With B3LYP-D4/C-PCM, we obtain for the first intermediate in the aqueous cleavage of the Si-N bond of Si(OSiH3)3-NHSiH3 (a cluster model of silicon oxynitride) by F⁻ with NH4⁺ (3 further explicit waters, etchant at 1 mol/L, its parts already together, associative path; at this point: adduct) a Si-N distance (bond to the leaving group) of 1.742 Å, a Si-F distance (new bond) of 1.793 Å and an angle between the new bond and the bond to the leaving group of 89 degrees. Calculations on the third activated complex formed as HF breaks the Si–N bond of SiF₃-NHSiH₃ (a cluster mimicking silicon nitride) in aqueous solution (6 further explicit waters, etchant at 1 mol/L, associative path; at this point: Si-O forms) with B3LYP-D4/C-PCM yield a Si-N distance (bond to the leaving group) of 1.838 Å, a magnitude of the imaginary frequency of 52 cm-1, a Si-O distance (forming bond) of 3.297 Å and an angle between the forming bond and the bond to the leaving group of 69 degrees. With B3LYP-D4/C-PCM, we obtain for the fourth intermediate in the aqueous cleavage of the Si-N bond of Si(NH2)2-NH in the ring Si(NH2)2NH(SiH2NH)3 (a cluster model of silicon nitride) by acid hydrolysis with H3O⁺ (3 further explicit waters, etchant at 1 mol/L, associative path; at this point: adduct) a Si-N distance (bond to the leaving group) of 1.977 Å, a Si-O distance (new bond) of 1.657 Å and an angle between the new bond and the bond to the leaving group of 88 degrees. Calculations on SiF₃-NHBH₂ + H2O + H₃PO₄ in water, first intermediate of Si-N bond hydrolysis (cluster model of SiBN) (3 further explicit waters, etchant at 1 mol/L, associative path; at this point: adduct) with B3LYP-D4/C-PCM yield a Si-N distance (bond to the leaving group) of 1.738 Å, a Si-O distance (new bond) of 1.742 Å and an angle between the new bond and the bond to the leaving group of 122 degrees. Calculations on the second intermediate in the aqueous cleavage of the Si-N bond of Si(NH2)2(OH)-N(SiH3)2 (a cluster model of silicon nitride) by two HF (3 further explicit waters, etchant at 1 mol/L, its parts already together, associative path; at this point: adduct) with B3LYP-D4/C-PCM yield a Si-N distance (bond to the leaving group) of 1.743 Å, a Si-F distance (new bond) of 1.644 Å and an angle between the new bond and the bond to the leaving group of 115 degrees. With B3LYP-D4/C-PCM, we obtain for the second intermediate in the aqueous cleavage of the Si-N bond of Si(OSiH3)2(NH2)-NHSiH3 (a cluster model of silicon oxynitride) by two HF (3 further explicit waters, etchant at 1 mol/L, its parts already together, associative path; at this point: adduct) a Si-N distance (bond to the leaving group) of 1.839 Å, a Si-F distance (new bond) of 1.719 Å and an angle between the new bond and the bond to the leaving group of 88 degrees. With B3LYP-D4/C-PCM, we obtain for the fifth transition state in the aqueous cleavage of the Si-N bond of Si(NH2)2F-N(SiH3)2 (a cluster model of silicon nitride) by HO2⁻ (keeping its O-O bond) (3 further explicit waters, etchant at 1 mol/L, associative path; at this point: Si-N breaks and H transfer) a Si-N distance (bond to the leaving group) of 2.411 Å and a magnitude of the imaginary frequency of 100 cm-1. Calculations on the transition state of the gas-phase reaction Mo(N(CH3)2)4 + cyclo[OSiH2OSiH2] → Mo(OSiH2OSiH2N(CH3)2)(N(CH3)2)3 (singlet path, step 2 of 2; second reactant: a molecular model of a siloxane ring of two Si; surface modeled: silica) with ωB97X-D3(BJ) yield a Si-N distance (bond that the reaction forms) of 1.83 Å and a Si-N Mayer bond order (bond that the reaction forms) of 0.78. Calculations on TS2 for the aqueous acid hydrolysis of the Si-N bond in the SiF₃-N(SiH₃)₂ silicon nitride cluster by H₃O⁺ (6 further explicit waters, etchant at 1 mol/L, associative path; at this point: H transfer) with B3LYP-D4/C-PCM yield a Si-N distance (bond to the leaving group) of 1.731 Å and a magnitude of the imaginary frequency of 452 cm-1. With B3LYP-D4/C-PCM, we obtain for the third transition state in the aqueous cleavage of the Si-N bond of Si(OH)2F-NHSiH3 (a cluster model of silicon nitride) by HF with H3PO4 (3 further explicit waters, etchant at 1 mol/L, its parts already together, associative path; at this point: Si-O breaks) a Si-N distance (bond to the leaving group) of 1.930 Å and a magnitude of the imaginary frequency of 80 cm-1. Calculations on the fifth transition state in the aqueous cleavage of the Si-N bond of Si(OSiH3)(NH2)2-NHSiH3 (a cluster model of silicon oxynitride) by water (helped by NH3) (3 further explicit waters, etchant at 1 mol/L, associative path; at this point: H transfer) with B3LYP-D4/C-PCM yield a Si-N distance (bond to the leaving group) of 1.979 Å and a magnitude of the imaginary frequency of 571 cm-1. With B3LYP-D4/C-PCM, we obtain for the first transition structure for solution-phase (water) scission of the Si–N linkage of Si(OH)₂F–NHSiH₃, a silicon nitride cluster model, by HF₂⁻ with NH₄⁺ (3 further explicit waters, etchant at 1 mol/L, its parts already together, associative path; at this point: Si-F forms) a Si-N distance (bond to the leaving group) of 1.708 Å, a magnitude of the imaginary frequency of 144 cm-1, a Si-F distance (forming bond) of 2.235 Å and an angle between the forming bond and the bond to the leaving group of 80 degrees. Calculations on the third intermediate in the aqueous cleavage of the Si-N bond of Si(NH2)2(OH)-NHSiH3 (a cluster model of silicon nitride) by acid hydrolysis with H3O⁺ (4 further explicit waters, etchant at 1 mol/L, associative path; at this point: adduct) with B3LYP-D4/C-PCM yield a Si-N distance (bond to the leaving group) of 1.744 Å.